First-principles data

a free-standing (-111) film of 6 cation layers cut from monoclinic (P21/c) ZrO2 (bare, doped with 1 Nb for Zr and 1 N for O per 44 Å² cell, dopants in the middle layers) was studied in r²SCAN+rVV10 (remark: not checked against measurements), where its shortest distance from Nb to N equals 1.97 Å and its mean change in the bond vectors far from the dopants equals 0.01 Å.